Computed values

Al2O3, O recoil, corundum structure, bonded to 4 Al, 190-atom cell at 0 K, kicked about 3° off [-1010], 48° from pointing at a bonded neighbour, on a line that passes 0.1 Å from the O atom 2.5 Å ahead, one trajectory after a recoil of 22.6 eV; r²SCAN molecular dynamics; potential energy relative to the perfect crystal at 2.73 fs 2.04 eV; potential energy relative to the perfect crystal at 4.1 fs 4.63 eV; potential energy relative to the perfect crystal at 5.51 fs 7.90 eV; potential energy relative to the perfect crystal at 8.67 fs 12.80 eV; potential energy relative to the perfect crystal at 12.81 fs 12.69 eV; potential energy relative to the perfect crystal at 19.51 fs 13.35 eV
hexagonal CSi (P63mc, No. 186), C recoil, 4H polytype, on one of the polytype's inequivalent sites, bonded to 4 Si, 192-atom cell at 0 K, kicked about 3° off the line of one of its bonds, towards that neighbour, 3° from pointing at a bonded neighbour, 68° from the c axis, on a line that passes 0.1 Å from the Si atom 1.9 Å ahead, one trajectory after a recoil of 42.8 eV; r²SCAN molecular dynamics; potential energy relative to the perfect crystal at 272.76 fs 23.74 eV
N4Si3, N recoil, β-Si3N4 structure, on a threefold axis, bonded to 3 Si, 182-atom cell at 0 K, kicked along [-0.73 0.22 0.51 1], 40° from pointing at a bonded neighbour, on a line that passes 0.4 Å from the Si atom 4.3 Å ahead, one trajectory after a recoil of 15.7 eV; HSE06 on r²SCAN geometries (remark: not checked against measurements); maximum potential energy along the trajectory relative to the perfect crystal 13.06 eV
cubic Si (Fd-3m, No. 227), Si recoil, bonded to 4 Si, 144-atom cell at 0 K, kicked along [-1 -0.32 -0.49], 54° from pointing at a bonded neighbour, on a line that passes 0.6 Å from the Si atom 4.5 Å ahead, one trajectory after a recoil of 15.7 eV; HSE06 on r²SCAN geometries (remark: not checked against measurements); maximum potential energy along the trajectory relative to the perfect crystal 14.23 eV
MgO (Fm-3m), recoiling Mg atom, bonded to 6 O, 184-atom cell at 0 K, kicked along [-0.1 0.11 -1], 8° from pointing at a bonded neighbour, on a line that passes 0.3 Å from the O atom 2.1 Å ahead, one trajectory after a recoil of 97.2 eV; PBEsol on r²SCAN geometries (remark: not checked against measurements); maximum potential energy along the trajectory relative to the perfect crystal 64.11 eV
cubic ordered Si0.5Ge0.5 (F-43m, No. 216), Si recoil, bonded to 4 Ge, 144-atom cell at 0 K, kicked about 3° off [-1-1-1], 68° from pointing at a bonded neighbour, on a line that passes 2.1 Å from the Ge atom 4.1 Å ahead, one trajectory after a recoil of 9.95 eV; r²SCAN molecular dynamics; potential energy relative to the perfect crystal at 38.26 fs 6.42 eV; potential energy relative to the perfect crystal at 55.08 fs 8.12 eV; potential energy relative to the perfect crystal at 82.45 fs 8.59 eV; potential energy relative to the perfect crystal at 127.17 fs 8.50 eV; potential energy relative to the perfect crystal at 186.79 fs 8.05 eV; potential energy relative to the perfect crystal at 276.22 fs 8.55 eV
HfO2, O recoil, monoclinic baddeleyite structure, axes a < b < c, β = 99°, bonded to 4 Hf, 192-atom cell at 0 K, kicked about 3° off [010], 48° from pointing at a bonded neighbour, on a line that passes 0.4 Å from the O atom 2.7 Å ahead, one trajectory after a recoil of 24.8 eV; r²SCAN molecular dynamics (remark: may be off, as a trajectory didn't conserve energy well); potential energy relative to the perfect crystal at 2.6 fs 1.44 eV; potential energy relative to the perfect crystal at 3.91 fs 3.17 eV; potential energy relative to the perfect crystal at 5.92 fs 6.76 eV; potential energy relative to the perfect crystal at 8.84 fs 11.46 eV; potential energy relative to the perfect crystal at 12.27 fs 13.23 eV; potential energy relative to the perfect crystal at 18.71 fs 14.87 eV
hexagonal AlN (P63mc, No. 186), N recoil, wurtzite structure, bonded to 4 Al, 192-atom cell at 0 K, kicked along [0.45 -1 0.55 0.56], 32° from pointing at a bonded neighbour, on a line that passes 1.0 Å from the Al atom 1.6 Å ahead, one trajectory after a recoil of 22.6 eV; r²SCAN molecular dynamics; potential energy relative to the perfect crystal at 2.55 fs 2.59 eV; potential energy relative to the perfect crystal at 3.84 fs 5.93 eV; potential energy relative to the perfect crystal at 5.17 fs 9.31 eV; potential energy relative to the perfect crystal at 8.28 fs 9.01 eV; potential energy relative to the perfect crystal at 12.12 fs 10.65 eV; potential energy relative to the perfect crystal at 17.6 fs 14.17 eV